{"compound": "amorphous In-Ga oxide (In:Ga = 1:2)", "system": "Ga atom (neighbours O at 1.79, 1.80, 1.93 and 1.96 Å; nearest metal Ga at 3.05 Å; 2.15 Å from the defect) at an O vacancy (charge +2; the missing O was bonded to 1 In and 2 Ga; nearest metals In at 1.9 Å, Ga at 2.0 Å, Ga at 2.1 Å, In at 3.3 Å and In at 3.4 Å)", "method": "HSE06 ΔSCF on r²SCAN geometries", "remark": "not checked against measurements; a learned potential made the glass; includes a lasting rearrangement of the glass; without the cell's charged background, about 0.2 eV higher per unit of positive charge", "Ga 2p core-level binding energy shift relative to the Ga average in the defect-free film [eV]": 0.32}
{"compound": "amorphous oxide of Ga and Zn in the atomic ratio 5:1", "system": "Ga atom (neighbours O at 1.82, 1.85 and 1.86 Å; H at 1.60 Å; nearest metal Zn at 3.10 Å; 1.6 Å from the defect) at an O vacancy holding one H (charge +1; as H on metal; the missing O was bonded to 2 Ga and 2 Zn; nearest metals Ga at 1.9 Å, Zn at 2.0 Å, Zn at 2.3 Å, Ga at 2.4 Å and Ga at 3.2 Å)", "method": "HSE06 ΔSCF on r²SCAN geometries", "remark": "not checked against measurements; a learned potential made the glass; without the cell's charged background, about 0.2 eV higher per unit of positive charge", "Ga 2p core-level binding energy shift relative to the Ga average in the defect-free film [eV]": 0.28}
{"compound": "beta-Ga2O3", "space_group": "C2/m", "system": "N on O's site, charge -1, on the O site with 4 Ga at 1.87 to 2.07 Å, atom: Ga with 1 N at 1.85 Å and 3 O at 1.87 Å, 1.8 Å from the defect", "method": "HSE06 ΔSCF on r²SCAN geometries", "remark": "such values missed their lab check, which had only other elements", "Ga 2p BE shift referenced to the same crystallographic site in the pristine host [eV]": -0.93, "Ga 2p core-level binding energy shift relative to the average over Ga sites in the perfect crystal [eV]": -0.89}
{"compound": "gallium nitride", "system": "V_{N} defect, charge +3, atom: Ga with 3 N at 1.87 Å, 2.3 Å from the defect", "method": "HSE06 ΔSCF on r²SCAN geometries", "remark": "such values missed their lab check, which had only other elements", "Ga 2p core-level shift relative to the perfect crystal [eV]": 2.08}
{"compound": "zinc-blende GaAs", "space_group": "F-43m", "system": "N on As's site next to a vacancy of As, charge -1, atom: Ga with 1 N at 2.11 Å, 2 As at 2.54 to 2.72 Å and 1 Ga at 2.86 Å, 2.1 Å from the defect", "method": "r²SCAN ΔSCF", "remark": "such values missed their lab check, which had only other elements; one k-point can split like atoms by about 0.3 eV", "Ga 2p core-level shift relative to the perfect crystal [eV]": -0.31, "initial-state component of the gallium 2p XPS chemical shift, referenced to the defect-free host [eV]": -0.27, "ΔEB(Ga 2p) due to final-state effects (vs. the pristine host) [eV]": -0.04}
{"compound": "a-InGaZnO (In:Ga:Zn = 1:3:2)", "system": "metal atom (of those within 4 Å) whose 1s level changes most at an O vacancy (charge +2)", "method": "HSE06 ΔSCF on r²SCAN geometries", "remark": "not checked against measurements; a learned potential made the glass; without the cell's charged background, about 0.2 eV higher per unit of positive charge; some sites include a lasting rearrangement of the glass", "avg. ΔBE(Ga 2p) (7 Ga sites, vs. mean Ga BE of the defect-free film) [eV]": 0.72, "lowest Ga 2p binding energy shift among 7 Ga sites with respect to the Ga average in the defect-free film [eV]": 0.46, "maximum ΔEB(Ga 2p) over 7 Ga-occupied sites, referenced to the mean for Ga in the defect-free film [eV]": 0.93}
{"compound": "a-InGaZnO₄ at a low density of 5.53 g/cm³", "system": "Ga atom (with a share of the trapped electrons; neighbours O at 1.88, 1.92 and 1.95 Å; nearest metal Zn at 2.44 Å; 4.25 Å from the defect) at an O vacancy holding one H (charge -1; as H on metal; the missing O was bonded to 2 In and 1 Zn; nearest metals In at 2.0 Å, In at 2.1 Å, Zn at 2.7 Å, Zn at 3.5 Å and In at 3.6 Å)", "method": "HSE06 ΔSCF on r²SCAN geometries", "remark": "not checked against measurements; a learned potential made the glass; it may ionize in a larger cell; metals trap two of the electrons, and in HSE06 such forms are almost never as stable as charge +1; without the cell's charged background, about 0.2 eV higher per unit of positive charge", "Ga 2p core-level binding energy shift relative to the Ga average in the defect-free film [eV]": -1.08}
{"compound": "amorphous In-Ga-Zn oxide (In:Ga:Zn = 2:1:2)", "system": "Ga atom (neighbours O at 1.89, 1.90, 1.93 and 1.96 Å; H at 1.74 Å; nearest metal Zn at 2.78 Å; 1.74 Å from the defect) at interstitial H (charge -1; as H on metal; nearest metals Ga at 1.7 Å, Ga at 1.8 Å, In at 2.7 Å, Zn at 3.0 Å and Ga at 3.3 Å)", "method": "HSE06 ΔSCF on r²SCAN geometries", "remark": "not checked against measurements; a learned potential made the glass; usually not the lowest form at this charge; without the cell's charged background, about 0.2 eV higher per unit of positive charge", "Ga 2p core-level binding energy shift relative to the Ga average in the defect-free film [eV]": -0.08}
{"compound": "a-SiO₂/β-Ga₂O₃(010)", "system": "Ga atom (bonded to 4 O at 1.83 to 1.87 Å; 5.4 Å into the β-Ga2O3 from the interface) in a stack", "method": "r²SCAN ΔSCF on HSE06 geometries", "remark": "atoms' shifts narrowly missed their lab check; one small model of the interface", "Ga 2p BE shift vs. the mean BE inside β-Ga₂O₃ [eV]": -0.07}
{"compound": "epitaxial Al₀.₅Ga₀.₅N on GaN(0001) with no misfit strain relaxation", "system": "Ga atom (bonded to 4 N at 1.96 to 1.97 Å; 6.0 Å into the Al0.5Ga0.5N from the interface at the N face (000-1) of GaN) in a stack", "method": "r²SCAN ΔSCF on HSE06 geometries", "remark": "atoms' shifts narrowly missed their lab check; one small model of the interface; the alloy is an ordered stand-in; includes this model's interface dipole", "ΔEB(Ga 2p) referenced to the average line position inside the GaN [eV]": 0.20}
{"compound": "amorphous oxide of In and Ga in the atomic ratio 1:1", "system": "Ga atom (with a share of the trapped electrons; neighbours O at 1.90, 1.90, 2.00 and 2.16 Å; nearest metal In at 2.65 Å; 3.3 Å from the defect) at interstitial H (charge -1; as a hydroxyl; nearest metals Ga at 2.5 Å, Ga at 2.5 Å, Ga at 2.5 Å, In at 2.5 Å and Ga at 3.1 Å)", "method": "r²SCAN ΔSCF", "remark": "not checked against measurements; a learned potential made the glass; metals trap two of the electrons, and in HSE06 such forms are almost never as stable as charge +1; includes a lasting rearrangement of the glass; without the cell's charged background, about 0.2 eV higher per unit of positive charge", "Ga 2p core-level binding energy shift relative to the Ga average in the defect-free film [eV]": -0.35}
{"compound": "amorphous In-Ga oxide (In:Ga = 3:1)", "system": "Ga atom (with a share of the trapped electrons; neighbours O at 1.84, 1.90 and 1.99 Å; nearest metal In at 2.82 Å; 1.6 Å from the defect) at an O vacancy holding one H (charge -1; as H on metal; the missing O was bonded to 4 In; nearest metals Ga at 1.6 Å, In at 2.2 Å, In at 2.3 Å, In at 2.6 Å and In at 3.7 Å)", "method": "r²SCAN ΔSCF", "remark": "not checked against measurements; a learned potential made the glass; it may ionize in a larger cell; metals trap two of the electrons, and in HSE06 such forms are almost never as stable as charge +1; without the cell's charged background, about 0.2 eV higher per unit of positive charge", "Ga 2p core-level binding energy shift relative to the Ga average in the defect-free film [eV]": -0.51}